Calculated properties

trigonal SrLaAg2As2 in P-3m1, on the lattice of SrLaAg2Sb2 by r2SCAN → density of states within about 0.2 eV of the Fermi level 0.431 states/eV per atom